Simulation summary

NbBiLiKO6 in R3, #146; GGA-PBE (remark: doubtful: the cell and its end members may not have kept one structure); energy of mixing from Li2BiNbO6 and K2BiNbO6 in the R3 structure 59.70 meV/atom